DFT results

At the LAK on r2SCAN geometries level, a Ga atom (bonded to 4 O at 1.77 to 1.89 Å) in InGaZnO4 (amorphous, quench rate = 270 K/ps) (defect-free, quenched sample 3) (remark: such values missed their lab check; a learned potential made the glass) shows a quadrupole coupling C_Q of ⁷¹Ga of -23.6 MHz.